DFT results

harmonic transition-state theory on r²SCAN+rVV10//rev-vdW-DF2 run on reaction TiCpCl3* → TiCpCl2* + Cl* on Al-terminated γ-TiAl(110) precovered with 17.5 Al per nm², 1.37 nm² cell (remark: the same calculation in rev-vdW-DF2 missed its lab check on clean surfaces' barriers; the energy of spin polarization is rev-vdW-DF2's; the slab's lower magnetic state isn't used; may be too fast, as any rise to the separated fragments isn't counted) finished: log10 of the reaction probability per collision from the gas (300 °C) = 0.0
harmonic transition-state theory on optB88-vdW//rev-vdW-DF2 run on the reaction CuCl* → Cu* + Cl* on Al-terminated θ-CuAl2(001) precovered with 6.2 C2H5 per nm², 1.46 nm² cell (remark: the same calculation in rev-vdW-DF2 missed its lab check on clean surfaces' barriers; the layer has a lower arrangement that the search missed; the surface itself rearranges; any barrier to entering the layer is left out) finished: log10 of the reaction probability per collision from the gas (300 °C, if the layer doesn't block it) = 0.0
harmonic transition-state theory on r²SCAN+rVV10//rev-vdW-DF2 run on reaction NiCp(NO)* → Ni(cyclo[CCHCHCHCH])(NO)* + H* on Ni-terminated δ-Ni2Si(100) (axes b < a < c) precovered with 13.4 Si per nm², 1.05 nm² cell (remark: the same calculation in rev-vdW-DF2 missed its lab check on clean surfaces' barriers; the surface itself rearranges; may be too fast, as any rise to the separated fragments isn't counted) finished: log10 of the reaction probability per collision from the gas (300 °C) = 0.0
harmonic transition-state theory on optB88-vdW//rev-vdW-DF2 run on Al(Me-amd)I2(ads) → AlI₂(ads) + Me-amd(ads) on CoAl(110) (Al/Co-terminated), Me-amd: N,N'-dimethylacetamidinate (remark: the same calculation in rev-vdW-DF2 missed its lab check on barriers; close to its periodic image, so may depend on the cell's size; only an estimate, as no saddle converged; further bonds break past the saddle) finished: log10 of the reaction probability per collision from the gas (300 °C) = -1.3
harmonic transition-state theory on rev-vdW-DF2 run on reaction chd* → cyclo[CH2CHCHCHCHCH]* + H* on Rh(111) precovered with 1.9 acac per nm², 1.57 nm² cell, acac: acetylacetonate, chd: 1,3-cyclohexadiene (remark: this method missed its lab check on clean surfaces' barriers; any barrier to entering the layer is left out; may be too fast, as any rise to the separated fragments isn't counted) finished: log10 of the reaction probability per collision from the gas (300 °C, if the layer doesn't block it) = 0.0
harmonic transition-state theory on optB88-vdW//rev-vdW-DF2 run on decomposition of surface-bound Si₂H₆ to surface-bound SiH₃SiH₂ and H on Mo(110) with 6.2 coadsorbed I atoms per nm², 1.12 nm² cell (remark: the same calculation in rev-vdW-DF2 missed its lab check on clean surfaces' barriers; any barrier to entering the layer is left out; the saddle is mainly another motion than the bond's breaking; may be too fast, as any rise to the separated fragments isn't counted; a reactant or product has no intact minimum) finished: log10 of the reaction probability per collision from the gas (300 °C, if the layer doesn't block it) = -2.1
harmonic transition-state theory on r²SCAN+rVV10//rev-vdW-DF2 run on reaction Ru(CH2CHCH2)2(cod)* → Ru(CH2CHCH2)(cod)* + CH2CHCH2* on Ru(0001) precovered with 7.5 CO per nm², 1.59 nm² cell, cod: 1,5-cyclooctadiene (remark: the same calculation in rev-vdW-DF2 missed its lab check on clean surfaces' barriers; the barrier may be too high, as the path starts above the reactants' lowest state; the saddle has no imaginary mode on a rigid slab; a lower path may have been missed; any barrier to entering the layer is left out; the saddle is mainly another motion than the bond's breaking; may be too fast, as any rise to the separated fragments isn't counted) finished: log10 of the reaction probability per collision from the gas (300 °C, if the layer doesn't block it) = 0.0
harmonic transition-state theory on RPBE//rev-vdW-DF2 run on reaction SiCl4* → SiCl3* + Cl* on Si-terminated PtSi(011) (axes b < a < c) precovered with 3.8 CH3 per nm², 1.58 nm² cell (remark: the saddle is mainly another motion than the bond's breaking; may be too fast, as any rise to the separated fragments isn't counted) finished: log10 of the reaction probability per collision from the gas (300 °C, if the layer doesn't block it) = -13.5
harmonic transition-state theory on optB88-vdW//rev-vdW-DF2 run on reaction IrCp(CO)2* → IrCp(CO)* + CO* on Ir(100) (remark: the same calculation in rev-vdW-DF2 missed its lab check on barriers; it probably has a faster way to split; no saddle, as the path falls straight to the products) finished: log10 of the reaction probability per collision from the gas (300 °C) = 0.0
harmonic transition-state theory on r²SCAN+rVV10//rev-vdW-DF2 run on the reaction Co(CO)3(NO)* → Co(CO)3* + NO* on Co/Si-terminated CoSi(100) precovered with 12.8 H per nm², 1.17 nm² cell (remark: the same calculation in rev-vdW-DF2 missed its lab check on clean surfaces' barriers; the layer rearranges into a higher form than its reference, and a lower one may exist; only an estimate, as no saddle converged; the slab's lower magnetic state isn't used; may be too fast, as any rise to the separated fragments isn't counted; further bonds break past the saddle) finished: log10 of the reaction probability per collision from the gas (300 °C, if the layer doesn't block it) = -4.9
harmonic transition-state theory on rev-vdW-DF2 run on decomposition of SiH₃CH₃* to SiH₂CH₃* + H* over silicon-terminated NbSi₂(101̄2) with preadsorbed chlorine (9.1 atoms/nm²), 1.53 nm² cell (remark: this method missed its lab check on clean surfaces' barriers; the layer has a lower arrangement that the search missed; the surface itself rearranges; the layer rearranges into a higher form than its reference, and a lower one may exist; the search may have missed a lower arrangement of the layer; may include a further rebuilding of the surface; the barrier may be far too high, as the top wasn't joined to the reactant; getting through the layer probably has a higher barrier; no saddle, as the path falls straight to the products) finished: log10 of the reaction probability per collision from the gas (300 °C, if the layer doesn't block it) = -4.8
harmonic transition-state theory on rev-vdW-DF2 run on the reaction SiH2I2* → SiHI2* + H* on Si-terminated Mo3Si(110) precovered with 17.0 O per nm², 1.35 nm² cell (remark: this method missed its lab check on clean surfaces' barriers; the layer has a lower arrangement that the search missed; the barrier may be too high, as the path starts above the reactants' lowest state; the saddle has no imaginary mode on a rigid slab; the surface itself rearranges; counts from the reactant's rearranged layer; the top may be too high, as its layer is in a higher form than the reactant's; the search may have missed a lower arrangement of the layer; may include a further rebuilding of the surface; any barrier to entering the layer is left out; the saddle is mainly another motion than the bond's breaking) finished: log10 of the reaction probability per collision from the gas (300 °C, if the layer doesn't block it) = -5.6
harmonic transition-state theory on optB88-vdW//rev-vdW-DF2 run on the reaction Si3H8* → SiH3SiHSiH3* + H* on Si-terminated C54-TiSi2(111) precovered with 5.9 I per nm², 1.36 nm² cell (remark: the same calculation in rev-vdW-DF2 missed its lab check on clean surfaces' barriers; the layer has a lower arrangement that the search missed) finished: log10 of the reaction probability per collision from the gas (300 °C, if the layer doesn't block it) = -10.5
harmonic transition-state theory on optB88-vdW//rev-vdW-DF2 run on Si₃H₈* → SiH₃SiH₂SiH₂* + H* step on Si-terminated CoSi₂(111) at a CH₂CHCH₂ precoverage of 6.3 nm⁻², 1.12 nm² cell (remark: the same calculation in rev-vdW-DF2 missed its lab check on clean surfaces' barriers; the barrier may be too high, as the path starts above the reactants' lowest state; the surface itself rearranges; the layer rearranges into a higher form than its reference, and a lower one may exist; the search may have missed a lower arrangement of the layer; a lower path may have been missed; only an estimate, as no saddle converged) finished: log10 of the reaction probability per collision from the gas (300 °C, if the layer doesn't block it) = -11.7
harmonic transition-state theory on r²SCAN+rVV10//rev-vdW-DF2 run on WO₂Cl₂* → WO₂Cl* + Cl* on Si-terminated tetragonal WSi₂(112) with 14.5 preadsorbed Si atoms/nm², 1.24 nm² cell (remark: the same calculation in rev-vdW-DF2 missed its lab check on clean surfaces' barriers; the search may have missed a lower arrangement of the layer; may be too fast, as any rise to the separated fragments isn't counted) finished: log10 of the reaction probability per collision from the gas (300 °C) = 0.0
harmonic transition-state theory on RPBE//rev-vdW-DF2 run on reaction Ni(iPr-amd)2* → Ni(CH3CH(CH3)NC(CH2)NCH(CH3)CH3)(iPr-amd)* + H* on Ni/Si-terminated NiSi(111) precovered with 3.9 CH3 per nm², 1.54 nm² cell, iPr-amd: N,N'-diisopropylacetamidinate (remark: the surface itself rearranges; the layer rearranges into a higher form than its reference, and a lower one may exist; may be too fast, as any rise to the separated fragments isn't counted) finished: log10 of the reaction probability per collision from the gas (300 °C, if the layer doesn't block it) = -55.3
harmonic transition-state theory on rev-vdW-DF2 run on reaction ScCp3* → Sc(cyclo[CCHCHCHCH])Cp2* + H* on Al/Sc-terminated Al3Sc(111) precovered with 2.5 (Cp) per nm², 2.03 nm² cell (remark: this method missed its lab check on clean surfaces' barriers; the surface itself rearranges; any barrier to entering the layer is left out; only an estimate, as no saddle converged; may be too fast, as any rise to the separated fragments isn't counted) finished: log10 of the reaction probability per collision from the gas (300 °C, if the layer doesn't block it) = -3.4
harmonic transition-state theory on optB88-vdW//rev-vdW-DF2 run on CH₃CH(CH₂)CH₃ detachment step on Al–Ru-terminated RuAl(110) (AlCp(CH₃CH(CH₂)CH₃)2* → AlCp(CH₃CH(CH₂)CH₃)* + CH₃CH(CH₂)CH₃*) (remark: the same calculation in rev-vdW-DF2 missed its lab check on barriers; the barrier may be too low, as DFT didn't follow the whole path) finished: log10 of the reaction probability per collision from the gas (300 °C) = 0.0
harmonic transition-state theory on optB88-vdW//rev-vdW-DF2 run on reaction Ni(CH2CHCH2)(Cp)* → Ni(CH2CHCH)(Cp)* + H* on Si-terminated NiSi2(111) precovered with 5.2 CH2CHCH2 per nm², 1.15 nm² cell (remark: the same calculation in rev-vdW-DF2 missed its lab check on clean surfaces' barriers; the layer has a lower arrangement that the search missed; the surface itself rearranges; counts from the reactant's rearranged layer; the top may be too high, as its layer is in a higher form than the reactant's; the search may have missed a lower arrangement of the layer; may be too fast, as any rise to the separated fragments isn't counted) finished: log10 of the reaction probability per collision from the gas (300 °C, if the layer doesn't block it) = -14.6
harmonic transition-state theory on r²SCAN+rVV10//rev-vdW-DF2 run on decomposition of Al(CH₃)₂Cl* to Al(CH₃)₂* + Cl* over aluminum-terminated Al₃Ta(110) with preadsorbed carbon (8.6 atoms/nm²), 1.4 nm² cell (remark: the same calculation in rev-vdW-DF2 missed its lab check on clean surfaces' barriers; the layer has a lower arrangement that the search missed; the surface itself rearranges; may include a further rebuilding of the surface; further bonds break past the saddle) finished: log10 of the reaction probability per collision from the gas (300 °C, if the layer doesn't block it) = 0.0
harmonic transition-state theory on RPBE//rev-vdW-DF2 run on surface reaction MoCl₅* → MoCl₄* + Cl* on silicon-terminated tetragonal MoSi₂(112) precovered with 6.5 CH₃/nm², 1.24 nm² cell (remark: the layer has a lower arrangement that the search missed; the surface itself rearranges; may include a further rebuilding of the surface; any barrier to entering the layer is left out; may be too fast, as any rise to the separated fragments isn't counted) finished: log10 of the reaction probability per collision from the gas (300 °C, if the layer doesn't block it) = -9.6